{"formula": "Y4Zr3O12", "sg": "P-1", "case": "H interstitial defect", "xc": "DD-RSH-CAM", "remark": "further charges may be stable", "charge-state transition level (+/−) referenced to the VBM [eV]": 4.59, "charge-state transition level (+/−) under the CBM [eV]": 2.57}
{"formula": "monoclinic HfO2", "sg": "P21/c", "case": "Mg on Hf's site next to Mg on Hf's site", "xc": "HSE06", "remark": "the host may rearrange around Mg_Hf–Mg_Hf(0); the host may rearrange around Mg_Hf–Mg_Hf(-1)", "charge-state transition level (0/−) referenced to the VBM [eV]": 1.20, "charge-state transition level (0/−) under the CBM [eV]": 4.49}
{"formula": "B1 MgO", "case": "F replacing O next to an O monovacancy", "xc": "r²SCAN", "charge-state transition level (3+/2+) referenced to the VBM [eV]": 1.35, "charge-state transition level (2+/+) referenced to the VBM [eV]": 2.60}
{"formula": "Zn2BeO3", "sg": "Imm2", "case": "interstitial Zn", "xc": "r2SCAN with HSE06 band edges", "remark": "further charges may be stable", "charge-state transition level (2+/+) referenced to the VBM [eV]": 3.42, "charge-state transition level (2+/+) under the CBM [eV]": 0.15}